Simulation summary

Formula	Space group	System	Functional	E$_{vac}$ − E$_{CBM}$ [eV]
huntite-type YGa3(BO3)4	R32	(11-23) surface, ending in O (out of BO) over half a plane of B, Y, half a plane of O, O, O, half a plane of Ga, BO, 2 O, half a plane of O and Ga, from the bulk band edges	hybrid DFT (HSE06)	1.5